Simulation summary

Within RPBE//rev-vdW-DF2, the reaction Ir(CH2CHCHCH2)(Cp)* → Ir(CH2CHCCH2)(Cp)* + H* on Ir(111) precovered with 1.9 (Cp) per nm² (1.61 nm² cell) (remark: the layer has a lower arrangement that the search missed; the reactant is unbound in this method, so this means little) is found to have an activation energy from the adsorbed reactant of 0.72 eV.